tetragonal Sr2Ca2AsBiO (I4mm) by HLE17 → energy at which optical absorption first reaches 10 per micrometre 2.272 eV, R(589 nm) 29.29 %, index of refraction n for 589 nm light 3.339, extinction coefficient at 589 nm 0.248, index of refraction n for 193 nm light 1.058, extinction coefficient at 193 nm 1.777
trigonal In2Al6Sb5As3 (P3m1), -1.5% biaxial strain in the (0001) plane, other dimensions held by DFT (r2SCAN) → energy at which optical absorption first reaches 10 per micrometre 2.566 eV, R(589 nm) 33.30 %, index of refraction n for 589 nm light 3.720, extinction coefficient at 589 nm 0.177, index of refraction n for 193 nm light 1.101, extinction coefficient at 193 nm 2.420
monoclinic CdGe2Br6 (C2/m), on the lattice of PbGe2Br6 by r²SCAN+rVV10 → energy at which optical absorption first reaches 10 per micrometre 3.518 eV, R(589 nm) 17.79 %, index of refraction n for 589 nm light 2.459, extinction coefficient at 589 nm 0.000, index of refraction n for 193 nm light 0.978, extinction coefficient at 193 nm 1.985
orthorhombic elemental nitrogen (N) (C2221), at 1 GPa by HSE06+D3 → energy at which optical absorption first reaches 10 per micrometre 10.09 eV, R(589 nm) 2.720 %, index of refraction n for 589 nm light 1.395, extinction coefficient at 589 nm 0.000, index of refraction n for 193 nm light 1.481, extinction coefficient at 193 nm 0.000 [lab value: N2 (solid) at ambient pressure: refractive index 1.22 (at 488 nm, 60 K)]